Computed values

Task: estimate the GGA-PBEsol result for PtC2O4 (space group P21/c).
Answer: directional harmonic mean hole mass ⟨1/mh*⟩⁻¹ 1.561 m_0 and median energy of optical transitions 5.926 eV

Task: estimate the GGA-PBEsol result for Sn2TiO4 (space group P42/mbc) (+1.5% biaxial strain in the (001) plane).
Answer: directional harmonic mean hole mass ⟨1/mh*⟩⁻¹ 0.803 m_0, E_strained − E_unstrained 2.608 meV atom⁻¹ and ⟨σ∥⟩ (tension positive) 2.071 GPa

Q: What does TASK give for C6Cl4Te6Ru2 (space group C2/m) (at p = 2 GPa)?
A: The directional harmonic mean hole mass ⟨1/mh*⟩⁻¹ is 1.074 m_0.

Task: estimate the WC result for Zn2MoO4 (space group C2/c) (+2.4% uniaxial strain along [010], other dimensions held).
Answer: directional harmonic mean hole mass ⟨1/mh*⟩⁻¹ 0.336 m_0

Q: What does HSE06 hybrid DFT give for CsSrBi (space group P4/nmm) (at p = 1 GPa) (remark: doubtful)?
A: The directional harmonic mean hole mass ⟨1/mh*⟩⁻¹ is 0.963 m_0.

Task: estimate the r2SCAN+SOC result for ZrFe2Ge (space group Fm-3m).
Answer: directional harmonic mean hole mass ⟨1/mh*⟩⁻¹ 0.361 m_0

Q: What does r2SCAN meta-GGA give for RbK4CuAs2 (space group R-3m) (lattice parameters set to RbK4CuSb2 values) (remark: doubtful)?
A: The directional harmonic mean hole mass ⟨1/mh*⟩⁻¹ is 1.139 m_0.

Task: estimate the AK13 result for NaLiMgZrSe4 (space group P2/m) (-1.5% uniaxial strain along [100]).
Answer: directional harmonic mean hole mass ⟨1/mh*⟩⁻¹ 0.615 m_0

Q: What does GGA-PBEsol give for Mg2CuAlTe4 (space group I-42m)?
A: The directional harmonic mean hole mass ⟨1/mh*⟩⁻¹ is 0.434 m_0, the G_VRH is 16.13 GPa, the E_Hill is 43.26 GPa, the single-crystal elastic constant C11 is 58.03 GPa and the single-crystal elastic constant C12 is 38.39 GPa.

Q: What does rVV10 give for C4H8N10O8 (space group P-1) (biaxial ε∥ = +1.6%, (010) plane)?
A: The directional harmonic mean hole mass ⟨1/mh*⟩⁻¹ is 6.326 m_0, the E_strained − E_unstrained is 0.421 meV atom⁻¹ and the ⟨σ∥⟩ (tension positive) is 0.414 GPa.

Task: estimate the PBEsol+D3(BJ) result for Na2SrSe2 (space group P-3m1) (biaxial ε∥ = -2%, (11-20) plane).
Answer: directional harmonic mean hole mass ⟨1/mh*⟩⁻¹ 0.673 m_0, E_strained − E_unstrained 4.690 meV atom⁻¹ and ⟨σ∥⟩ (tension positive) -1.424 GPa

Task: estimate the GGA-PBEsol result for AlAsO4 (space group C2221) (biaxial ε∥ = -2%, (001) plane).
Answer: directional harmonic mean hole mass ⟨1/mh*⟩⁻¹ 2.643 m_0, E_strained − E_unstrained 2.079 meV atom⁻¹ and ⟨σ∥⟩ (tension positive) -0.776 GPa

Task: estimate the TM result for cubic BaZrO3 (space group Pm-3m) (remark: doubtful).
Answer: directional harmonic mean hole mass ⟨1/mh*⟩⁻¹ 1.254 m_0

Q: What does GGA-PBEsol give for CaTiF6 (space group Fm-3m) (remark: doubtful)?
A: The directional harmonic mean hole mass ⟨1/mh*⟩⁻¹ is 4.542 m_0.

Q: What does r2SCAN meta-GGA give for BaCu2O2 (space group I41/amd) (+2% uniaxial deformation along [100])?
A: The directional harmonic mean hole mass ⟨1/mh*⟩⁻¹ is 0.956 m_0, the E_strained − E_unstrained is 1.336 meV atom⁻¹ and the σ (uniaxial, tension positive) is 1.425 GPa.

Task: estimate the r2SCAN meta-GGA result for ordered Sc0.4In0.2Al0.4N (space group P-1).
Answer: directional harmonic mean hole mass ⟨1/mh*⟩⁻¹ 0.530 m_0

Q: What does r2SCAN+rVV10 give for Li2GeI4 (space group I4/mmm)?
A: The directional harmonic mean hole mass ⟨1/mh*⟩⁻¹ is 0.146 m_0.

Q: What does r2SCAN meta-GGA give for cubic CsPbCl3?
A: The directional harmonic mean hole mass ⟨1/mh*⟩⁻¹ is 0.215 m_0.

Task: estimate the GGA-PBEsol result for Rb2SBr4 (space group I4/mmm) (shear strain of +1.5% between the [100] and [001] directions) (remark: doubtful: two programs disagree under PBEsol).
Answer: directional harmonic mean hole mass ⟨1/mh*⟩⁻¹ 5.767 m_0

Q: What does r2SCAN meta-GGA give for Mg2Sc3GaO8 (space group R-3m) (remark: doubtful)?
A: The directional harmonic mean hole mass ⟨1/mh*⟩⁻¹ is 1.286 m_0.

Task: estimate the GGA-PBEsol result for ordered MgSi0.25Ge0.75P0.5As1.5 (space group P1) (+1.5% uniaxial deformation along [001], cell otherwise fixed).
Answer: directional harmonic mean hole mass ⟨1/mh*⟩⁻¹ 0.191 m_0, E_strained − E_unstrained 1.587 meV atom⁻¹ and σ (uniaxial, tension positive) 1.474 GPa

Q: What does r2SCAN+D3(BJ)+SOC give for C3F3BrN2S3 (space group P21/m) (lattice parameters set to C3H3BrN2S3 values) (remark: doubtful)?
A: The directional harmonic mean hole mass ⟨1/mh*⟩⁻¹ is 1.947 m_0.

Q: What does TASK give for RbKNaSb (space group P63mc)?
A: The directional harmonic mean hole mass ⟨1/mh*⟩⁻¹ is 1.068 m_0.

Task: estimate the vdW-DF2 result for C2H6Hg (space group P21/c) (shear strain of +2.25% between the [001] and [010] directions) (remark: doubtful).
Answer: directional harmonic mean hole mass ⟨1/mh*⟩⁻¹ 2.105 m_0

Task: estimate the GGA-PBEsol result for BaZn2O3 (space group Immm).
Answer: directional harmonic mean hole mass ⟨1/mh*⟩⁻¹ 0.903 m_0, G_VRH 54.12 GPa, E_Hill 142.1 GPa, Voigt-Reuss-Hill Poisson ratio ν_VRH 0.312 and longitudinal sound velocity vl (polycrystalline) 5.455 km/s

Q: What does WC give for La2CdO4 (space group Cmce) (remark: doubtful)?
A: The directional harmonic mean hole mass ⟨1/mh*⟩⁻¹ is 0.809 m_0.

Q: What does rVV10 give for C14H10 (space group P21) (at p = 2 GPa)?
A: The directional harmonic mean hole mass ⟨1/mh*⟩⁻¹ is 1.733 m_0.

Q: What does DFT-LDA give for C28H30O2S2 (space group P-1)?
A: The directional harmonic mean hole mass ⟨1/mh*⟩⁻¹ is 2.235 m_0.

Q: What does r2SCAN meta-GGA give for Ba2OsBiO6 (space group R-3) (remark: doubtful)?
A: The directional harmonic mean hole mass ⟨1/mh*⟩⁻¹ is 2.140 m_0.

Task: estimate the PBEsol+D3(BJ) result for Au2HgSiS3Se (space group Cm).
Answer: directional harmonic mean hole mass ⟨1/mh*⟩⁻¹ 0.389 m_0

Q: What does GGA-PBEsol give for KScSe2 (space group P3m1) (remark: doubtful)?
A: The directional harmonic mean hole mass ⟨1/mh*⟩⁻¹ is 0.431 m_0.

Q: What does r2SCAN meta-GGA give for HfZr2SiC4 (space group P3m1) (remark: doubtful)?
A: The directional harmonic mean hole mass ⟨1/mh*⟩⁻¹ is 1.167 m_0.